DFT results

Mg2SSe (space group P3m1) by PBE0@PBE → calculated E_g 4.27 eV
cubic strontium fluoride (space group Fm-3m, No. 225), biaxially strained by +1.6% in the (110) plane, cell otherwise fixed by DFT-PBEsol → nearest-neighbor distance averaged over all atoms 2.515 angstrom, d_min(F–first shell) 2.515 angstrom, longest F bond length in the first coordination shell 2.533 angstrom
AsGaIn2N2 (space group Imm2, No. 44) by DFT-PBEsol → lowest optical-branch frequency at the BZ center (negative for an imaginary mode) 84.32 cm^-1
CrGeTe3, isolated sheet, +1.6% in-plane biaxial strain by MACE-MPA-0+D3(BJ) (machine-learned potential) → strain energy per atom 4.523 meV per atom, average in-plane stress (tensile positive) 1.077 N/m